First-principles data

Formula  Case  Theory  Remark  Harmonic wavenumber [cm-1]
α-cristobalite SiO₂(101) surface with 4.9 single silanol groups per nm²  loss peak (mostly the O-H stretch of OH bonded to Si) in the infrared difference spectrum (after less before, reacting groups only, field normal to the surface, 20 cm-1 line width) of the step O-SiMe3* + ZrCp(NMe2)3 → O-Zr(C5H5)(NMe2)2* + SiMe3(NMe2) (earlier: SiMe3(NMe2) binds at O-H and loses NMe2 as HNMe2), cell area 1.6 nm²  r²SCAN+rVV10  such values missed their lab check in r2SCAN+rVV10; the product may have lower forms  3783